First-principles data

When AlCl3/Mo(111) is calculated with detailed balance with unit sticking on rev-vdW-DF2 (remark: this method missed its lab check on binding energies), the log10 of the desorption rate constant in s⁻¹ (200 °C) is -24.2, the log10 of the desorption rate constant in s⁻¹ (300 °C) is -17.1 and the log10 of the desorption rate constant in s⁻¹ (400 °C) is -12.1.